r²SCAN gives MoRh4Pt4 in I4/mmm an optical absorption per unit volume of a small spherical particle in water between 400 and 700 nm of 6.9 μm²/μm³ and an optical absorption per unit volume of a small spherical particle in water between 700 and 1350 nm of 1.8 μm²/μm³.

r²SCAN gives Hf4GeSiC2 in P-6m2 a 5d-projected local density of states at the Fermi level per eV per hafnium atom of 0.51, a 4s-projected local density of states at the Fermi level per eV per germanium atom of 0.012, a 4p-projected local density of states at the Fermi level per eV per germanium atom of 0.23, a 3p-projected local density of states at the Fermi level per eV per silicon atom of 0.23 and a 2p-projected local density of states at the Fermi level per eV per carbon atom of 0.051.